1. SiPt (space group Pm-3m, no. 221): DFT-HSE06 density of states within about 0.4 eV of the Fermi level 0.292 states/eV per atom
2. Zr3SnSe8 (space group R-3m): rVV10 density of states within about 0.4 eV of the Fermi level 0.282 states/eV per atom, shear modulus (Hill average) 11.84 GPa, Young's modulus (Hill average) 31.75 GPa, elastic constant C11 83.01 GPa, elastic constant C12 26.45 GPa, elastic constant C13 17.33 GPa
3. WPtMo2S8 (space group P-6m2, no. 187): GFN1-xTB (tight binding) (remark: doubtful: it relaxed to a cell whose proportions differ from the given one's by over 8%) density of states within about 0.4 eV of the Fermi level 0.354 states/eV per atom
4. La6SbPSe4 (space group C2/m, no. 12): DFT-PBEsol density of states within about 0.4 eV of the Fermi level 0.492 states/eV per atom, shear modulus (Hill average) 37.64 GPa, Young's modulus (Hill average) 96.24 GPa, Poisson's ratio (Hill average) 0.279, longitudinal speed of sound in a polycrystal 4.383 km/s, transverse speed of sound in a polycrystal 2.428 km/s
5. Sn2MnTe4 (space group C2/m, no. 12): MGGAC density of states within about 0.4 eV of the Fermi level 0.390 states/eV per atom, spin polarisation near the Fermi level 1.69 %, largest spin moment on one atom 4.286 μB
6. MnFeCo2Ni8 (space group Fmm2, no. 42): BEEF-vdW density of states within about 0.4 eV of the Fermi level 1.204 states/eV per atom, spin polarisation near the Fermi level -55.07 %, largest spin moment on one atom 3.189 μB, energy of mixing from FeCoNi4 and MnCoNi4 in the Pmm2 structure -1.128 meV/atom
7. MgPtIn (space group F-43m, no. 216): HISS density of states within about 0.4 eV of the Fermi level 0.362 states/eV per atom
8. Sn2GeSi9 (space group P3m1, no. 156): SCAN density of states within about 0.4 eV of the Fermi level 0.107 states/eV per atom